First-principles data

r²SCAN gives Bi₂MgTiO₆ (bismuth magnesium titanate) [P1] a specific heat capacity at constant volume c_V (T = 298 K) of 0.335 kJ/(kg K). r²SCAN predicts that Sm₂US₅ (samarium uranium sulfide) [Pnma] (600 K) has a phonon thermal conductivity (κ_ph) of 1.2 W/(m K), a phonon thermal conductivity of the isotopically pure crystal of 1.2 W/(m K), a phonon thermal conductivity κ_ph in grains of size 100 nm of 1.0 W/(m K), a thermal diffusivity of the lattice of 0.68 mm²/s, a C_V per unit volume of 1.82 MJ/(m³ K) and an anharmonic linewidth/frequency (heat-capacity-weighted, %) of 5.2. r2SCAN+U gives monoclinic Ba₂CoO₇Si₂ (300 K) an a-axis lattice thermal conductivity of 3.2 W/(m K), a b-axis lattice thermal conductivity of 2.5 W/(m K) and a κ_ph ∥ c of 3.2 W/(m K). r²SCAN predicts that Ag₂S₃Te [Cc] (remark: signs depend on the cell's orientation) has an electronic contribution to the Pockels coefficient r33 of 1.72 pm/V, an electronic contribution to the Pockels coefficient r21 of -2.14 pm/V, an electronic contribution to the Pockels coefficient r62 of -2.19 pm/V, an electronic contribution to the Pockels coefficient r53 of -2.36 pm/V, an electronic contribution to the Pockels coefficient r31 of -2.64 pm/V and an electronic contribution to the Pockels coefficient r11 of 1.44 pm/V. r2SCAN with spin–orbit coupling predicts that electrons as charge carriers in Ag₂GeS₂Se₂Sr [C2] (remark: The undoped crystal's own electrons and holes change the coefficient by 10 μV/K or more up to 10¹⁸ per cm³ at 900 K, and the second set's often at heavier doping and lower temperature too. Those values hang on the gap, and on giving electrons and holes the same relaxation time. r2SCAN usually makes a gap too narrow. HSE06 gives these bands a gap of 1.09 eV) has a thermopower at 900 K for a doping level of 1e+18 cm⁻³ of -272 μV/K, a thermopower at 900 K for a doping level of 1e+19 cm⁻³ of -360 μV/K, a thermopower at 900 K for a doping level of 1e+20 cm⁻³ of -194 μV/K and a thermopower at 900 K for a doping level of 1e+21 cm⁻³ of -87 μV/K. r²SCAN gives InSi₂₃ (indium silicide) [Pm-3n] an In-projected ⟨ω_ph⟩ of 62 cm^-1 and a Si-projected ⟨ω_ph⟩ of 318 cm^-1. r²SCAN gives Ba₃MoO₆ (barium molybdenum oxide) [P2₁/c] (remark: without LO-TO splitting) an ω_max(Γ) of 754 cm^-1. r2SCAN+rVV10 gives Mg3Ga2Se6 [R3] (at 300 K) an a-axis lattice thermal conductivity of 4.1 W/(m K), a b-axis lattice thermal conductivity of 4.1 W/(m K) and a κ_ph ∥ c of 4.5 W/(m K).